Computed values

| Compound | Symmetry | Case | Theory | Remark | Result |
|---|---|---|---|---|---|
| Ga6NP5 | P3m1, no. 156 | neutral P vacancy (site 3 of 5), periodic cell with 48 atoms | r²SCAN | doubtful: the moment doesn't fit the electron count, so bands are partly filled on this k-mesh | net spin magnetisation per cell 0.778 Bohr magnetons; maximum spin magnetic moment on a single atom 0.051 Bohr magnetons |
| La2Ag4ZnGa3 | P-4m2, no. 115 | - | BLYP | - | average DOS within approximately ±0.4 eV of the Fermi level 0.667 states/eV per atom |
| Y6Cu2ZnAg3 | I4mm | - | PET-OMAD-S (machine-learned potential) | - | G_H 29.68 GPa; Young's modulus (Voigt–Reuss–Hill average) 77.88 GPa; frequency of the highest optical mode at Γ in the computed cell 162.3 cm-1; energy of mixing ΔE_mix (reference states: Y3CuZn2 and Y3CuAg2, both in space group P4/mmm) -0.749 meV atom⁻¹; Poisson's ratio (Hill) 0.312; polycrystalline P-wave velocity 4.041 km s⁻¹ |
| Cd2BiSbO6 | R3 | - | TM | - | hole eff. mass (directional harmonic avg.) 2.112 m₀; energy of mixing ΔE_mix (reference states: CdBiO3 and CdSbO3, both in space group R3) -140.2 meV atom⁻¹ |
| AgCuNiSn | Ama2, no. 40 | (010) face, thickness t = 8.9 Å | HSEsol | doubtful: it includes the strain energy of another functional's geometry | specific surface energy 1.01 J/m2 |
| MgCoO3 | R-3, no. 148 | (0001) face, thickness t = 9.0 Å | HISS | - | maximum spin magnetic moment on a single atom 1.121 Bohr magnetons |
| Ag2CdSnS3Se | Cm, no. 8 | Co incorporated on the Ag sublattice, site fraction 1/8 | r²SCAN | - | a-axis length 8.267 angstrom; lattice constant b 8.146 angstrom; c-axis length 7.184 angstrom; doped-site bond distance d_avg, averaged over the 4 nearest neighbours 2.336 angstrom; volumetric strain based on volume per atom -1.659 % |
| MnCoGa | I4mm, no. 107 | - | r²SCAN | - | average DOS within approximately ±0.2 eV of the Fermi level 0.177 states/eV per atom; average Fermi velocity 9.342 10⁵ m/s; electron spin polarization in an energy window around E_F 91.15 %; G_H 71.24 GPa; Young's modulus (Voigt–Reuss–Hill average) 185.5 GPa; C11 210.4 GPa |
| CrRu2 | C2/m, no. 12 | (100) face, thickness t = 18.5 Å | r²SCAN | - | specific surface energy 2.84 J/m2 |
| TiNb2TaC4 | P4/mmm, no. 123 | - | GGA-PBEsol | - | average DOS within approximately ±0.4 eV of the Fermi level 0.325 states/eV per atom |
| SrCuGe | P-6m2, no. 187 | (11-20) face, thickness t = 10.4 Å | r²SCAN | - | theoretical band gap 0.00 eV |
| Cu12Ga3Ge | Fmm2, no. 42 | - | GGA-PBEsol | - | volume per atom 12.2 Å³/atom |
| Ag2PdCoF6 | P-1, no. 2 | - | PBEsol+U | doubtful | effective mass of electrons 2.32 m₀ |
| TiTa2Mn3 | P4/mmm | - | GGA-PBEsol | - | volume per atom 13.5 Å³/atom |
| Co6Al5Ge | Cmmm | Cu substituting for Co (14-fold site), 5.56% Cu | r²SCAN | - | a-axis length 4.030 angstrom; lattice constant b 12.08 angstrom; c-axis length 5.679 angstrom; doped-site bond distance d_avg, averaged over the 14 nearest neighbours 2.652 angstrom; volumetric strain based on volume per atom 1.160 % |
| FePt6 | Immm, no. 71 | - | r²SCAN | - | theoretical band gap 0.00 eV |
| Co4Ni2Cu | P3m1, no. 156 | - | GGA-PBEsol | - | average DOS within approximately ±0.4 eV of the Fermi level 1.002 states/eV per atom; electron spin polarization in an energy window around E_F -55.74 %; maximum spin magnetic moment on a single atom 1.702 Bohr magnetons |
| Ba3O2 | I41md, no. 109 | - | MACE-MPA-0 (machine-learned potential) | - | volume per atom 38.9 Å³/atom |
| LaFeSi3 | I4mm | (100) surface, 8.3 Å film | GGA-PBEsol | - | work function φ 3.97 eV |
| SrZn4Si3 | P4/mmm, no. 123 | neutral Si antisite on the Zn site, 32-atom cell, chemical potentials of the pure elements | BEEF-vdW | doubtful: it includes the strain energy of another functional's geometry | formation energy 0.91 eV |
| TiSi5C6 | R3 | - | r²SCAN | - | a-axis length 5.439 angstrom; c-axis length 15.13 angstrom |
| HfSc5Rh4In6 | Amm2, no. 38 | - | vdW-DF-C09 | - | average DOS within approximately ±0.4 eV of the Fermi level 0.604 states/eV per atom |
| ordered Sc0.4Al0.6N | Imm2, no. 44 | C incorporated on the N sublattice (next to 4 Al), site fraction 1/25 | MACE-MPA-0 (machine-learned potential) | - | energy of substitution 3.70 eV |
| VSn3SSe7 | Pm, no. 6 | - | HISS | - | net magnetic moment μ 0.08 μB per atom |
| Nb2V2N5 | Cm | - | r²SCAN | - | average DOS within approximately ±0.4 eV of the Fermi level 0.399 states/eV per atom; energy of mixing ΔE_mix (reference states: Nb4N5 and V4N5, both in space group I4/m) 23.95 meV atom⁻¹ |
| InFeF3 | Pm-3m, no. 221 | - | GGA-PBEsol | - | average DOS within approximately ±0.4 eV of the Fermi level 0.669 states/eV per atom; electron spin polarization in an energy window around E_F -99.98 %; maximum spin magnetic moment on a single atom 3.535 Bohr magnetons |
| Cu6Zn | R-3 | (10-11) surface, 12.7 Å film | r²SCAN | - | theoretical band gap 0.00 eV |
| tetradymite-type Bi2Te2Se | R-3m, no. 166 | Sc incorporated on the Bi sublattice, site fraction 1/14 | r²SCAN | doubtful: it includes the strain energy of another functional's geometry | energy of substitution -3.20 eV |
| anti-K2NiF4-type K4OBr2 | - | - | evGW@r2SCAN | - | theoretical maximum gap around the Fermi energy 3.381 eV; theoretical E_gap (HOMO-LUMO) 3.381 eV |
| Ca2AgTeO6 | P1 | S substituting for O (site 4 of 6), 1 in 18 | r²SCAN | - | average DOS within approximately ±0.4 eV of the Fermi level 0.250 states/eV per atom |
| SrCaS4 | P4/nbm | - | r²SCAN | - | ρ 3.150 g cm⁻³; mean nearest-neighbour distance 2.409 angstrom; a-axis length 6.017 angstrom; c-axis length 7.455 angstrom; average S nearest-neighbor distance 2.101 angstrom |
| ZrCoC | P-62m | (10-10) surface, 10.3 Å film | r2SCAN+rVV10 | - | net magnetic moment μ 0.33 μB per atom |